Calculated properties

orthorhombic ZrTa2C3 (Immm) | r²SCAN | ρ_calc: 11.61 g/cm3 | energy relative to the most stable decomposition products: 10 meV per atom | atomisation energy per atom: 8.20 eV atom⁻¹ | DOS at the Fermi level: 0.27 per eV per atom